Formula	Space group	Case	Method	Remark	Result
CaZnIn5	P4/mmm	substitutional Hg on the Zn site, 1 in 4	GGA-PBEsol	-	density of states within about 0.4 eV of the Fermi energy 0.416 states/eV per atom
Rh2AgSn4	R-3m	-	DFT-LDA	doubtful: it includes the strain energy of another functional's geometry	formation enthalpy -0.33 eV per atom
TaMoReSe6	-	sheet	MVS	-	electron affinity 4.55 eV
Sr6IrPt	P-31c	neutral Sr vacancy, 32-atom cell, from the pure elements	MACE-MPA-0 (machine-learned potential)	-	formation energy E_f 2.00 eV
Zr2Al2Si2C5	R-3m	substitutional Ge on the C site (4-fold site), 1 in 15	MS-PBEl	-	substitution energy E_sub 4.51 eV
Li6SnSi2F18	P3	-	r²SCAN	-	formation enthalpy -3.24 eV per atom
YFe2Ge2 (100) surface	I4/mmm	5.9 Å film	optB88-vdW	-	total magnetic moment per atom 0.71 μ_B/atom
LaCo4B	P6/mmm	substitutional Zr on the La site (18-fold site), 1 in 6	r²SCAN	doubtful	substitution energy E_sub -1.18 eV